DFT results

| Formula | Space group | Theory | Remark | Energy of mixing from AgCNS and AuCNS in the C2/c structure [meV/atom] |
|---|---|---|---|---|
| AuAgC2N2S2 | No. 9 | DFT-HSE06 | - | 1.507 |
| AgAu3C4N4S4 | P1 | AM05 | doubtful: it includes the strain energy of another functional's geometry | 1.165 |